Simulation summary

Task: estimate the DFT (r2SCAN) result for orthorhombic NpK2F6 in Immm, no. 71.
Answer: site moments (Np) 2.60 μB

Task: estimate the DFT (r2SCAN) result for trigonal MgCuSrF6 in P-31c, no. 163.
Answer: site moments (Cu) 0.79 μB

Q: What does DFT (r2SCAN) give for NbMnCoIr in Pmmm?
A: The site moments (Mn) is 3.78 μB, the site moments (Co) is 1.71 μB and the site moments (Ir) is 0.39 μB.

Q: What does DFT (r2SCAN) give for CrRu2Zn2 in I4/mmm?
A: The site moments (Cr) is 1.72 μB and the site moments (Ru) is -0.38 μB.

Q: What does DFT (r2SCAN) give for tetragonal RuCoMn2 in P4/mmm, no. 123?
A: The site moments (Mn) is 3.21 μB, the site moments (Co) is 1.54 μB and the site moments (Ru) is -0.54 μB.

Task: estimate the r²SCAN+rVV10 result for monoclinic TaMnSe4 in P2/m, no. 10.
Answer: site moments (Mn) 3.71 μB and site moments (Ta) 0.20 μB

Task: estimate the DFT (r2SCAN) result for cubic CrCu3S4 in P-43m, no. 215.
Answer: site moments (Cu) -0.07 μB, site moments (Cr) 1.35 μB and site moments (S) -0.05 μB

Q: What does r²SCAN+rVV10 give for K4Ac3PuS8 in R-3m?
A: The site moments (Pu) is 4.78 μB.

Q: What does r²SCAN+U give for orthorhombic PuTl2LiF6 in Pmmn, no. 59?
A: The site moments (Pu) is 4.33 μB.

Task: estimate the DFT (r2SCAN) result for NiRhCuZn in F-43m.
Answer: site moments (Ni) 0.47 μB and site moments (Rh) 0.22 μB

Q: What does DFT (r2SCAN) give for orthorhombic ScY5 in Amm2, no. 38?
A: The site moments (Sc) is 0.59 μB.

Q: What does DFT (r2SCAN) give for tetragonal Pt4Ni4Co5 in I4/m, no. 87?
A: The site moments (Ni) is 0.88 μB and the site moments (Pt) is 0.35 μB.

Task: estimate the DFT (r2SCAN) result for monoclinic EuO2H2Cl in P2_1/m, no. 11.
Answer: site moments (Eu) 5.99 μB

Task: estimate the DFT (r2SCAN) result for tetragonal Sc4La5Ge4 in I4/m, no. 87.
Answer: site moments (Sc) 0.27 μB and site moments (Ge) -0.06 μB

Task: estimate the r²SCAN+rVV10 result for monoclinic VNp2Tl3Se6 in C2/m, no. 12.
Answer: site moments (Np) 3.52 μB and site moments (V) 2.38 μB

Task: estimate the r²SCAN+rVV10 result for U3ScSb5 in P63/mcm.
Answer: site moments (U) 2.49 μB and site moments (Sc) -0.08 μB

Q: What does r²SCAN+U give for Cs2UBr6Cl in R-3?
A: The site moments (U) is 1.32 μB, the site moments (Br) is -0.06 μB and the site moments (Cl) is -0.07 μB.

Task: estimate the DFT (r2SCAN) result for triclinic Pd2ZnKF8 in P-1, no. 2.
Answer: site moments (Pd) 0.31 μB

Task: estimate the r²SCAN+U result for tetragonal VFeMg30O32 in P4/mmm, no. 123.
Answer: site moments (Fe) 3.45 μB and site moments (V) 2.23 μB

Task: estimate the r²SCAN+U result for rhombohedral TiIn2MnO6 in R3, no. 146.
Answer: site moments (Mn) 4.13 μB and site moments (Ti) 0.07 μB

Task: estimate the DFT (r2SCAN) result for Ra2AmIrO6 in Fm-3m.
Answer: site moments (Am) 5.04 μB, site moments (Ir) -0.66 μB and site moments (O) -0.13 μB

Q: What does r²SCAN+rVV10 give for RbAgScCl6 in C2?
A: The site moments (Ag) is 0.40 μB.

Q: What does r²SCAN+U give for NaNi(NO3)2 in R-3?
A: The site moments (Ni) is 1.60 μB and the site moments (N) is -0.14 μB.

Q: What does r²SCAN+U give for CsPbPuI6 in P312?
A: The site moments (Pu) is 4.93 μB.

Q: What does r²SCAN+rVV10 give for triclinic PuNpLi2Br8 in P-1, no. 2?
A: The site moments (Np) is 3.73 μB and the site moments (Pu) is 4.80 μB.

Q: What does r²SCAN+U give for monoclinic NpTl3Cl6 in P2_1/c, no. 14?
A: The site moments (Np) is 3.70 μB.

Q: What does DFT (r2SCAN) give for rhombohedral YCeSeS in R3m, no. 160?
A: The site moments (Ce) is 1.05 μB.

Q: What does DFT (r2SCAN) give for orthorhombic Cr3MnCu2S8 in Pmna, no. 53?
A: The site moments (Cu) is -0.17 μB and the site moments (Mn) is 3.20 μB.

Task: estimate the r²SCAN+U result for Sc2VO5 in Pna21.
Answer: site moments (V) 0.74 μB

Task: estimate the DFT (r2SCAN) result for orthorhombic Zn9Co4Y11 in Cmmm, no. 65.
Answer: site moments (Co) 1.38 μB

Q: What does DFT (r2SCAN) give for orthorhombic FeMoV6 in Cmmm, no. 65?
A: The site moments (Mo) is -0.15 μB and the site moments (Fe) is -1.62 μB.

Task: estimate the DFT (r2SCAN) result for KPtS2O9 in P-1.
Answer: site moments (Pt) -0.10 μB